Calculated properties

Mg2GeTe4 (space group I-42m) by r²SCAN -> magnetic moment 0.00 μB per atom
CaMn4O5 (space group I4/m) by r2SCAN+U -> formation energy -2.22 eV per atom